Computed values

When the (100) surface of platinum silicide [Pnma, #62] (MnP-type lattice, b < a < c, 16.8 Å slab in a relaxed 1×1 cell, cleavage between atomic planes with 0.81 Å separation, both surfaces ending in Si) is calculated with r2SCAN meta-GGA (remark: in r2SCAN the structure is unstable, or nearly so, even before it's strained), the work function φ is 5.09 eV. Experiment gives PtSi (Pnma) a work function of 4.97 eV.
When Re_Hf in HZO [P2₁, #4] (ordered alloy) is calculated with r2SCAN meta-GGA (remark: the spin is unsure), the unpaired-electron count n_unp at a net charge of +3 is 0.0, the unpaired-electron count n_unp at a net charge of +2 is 1, the unpaired-electron count n_unp at a net charge of +1 is 2, the unpaired-electron count n_unp at a net charge of 0 is 3, the unpaired-electron count n_unp at a net charge of -1 is 2 and the unpaired-electron count n_unp at a net charge of -3 is 0.0.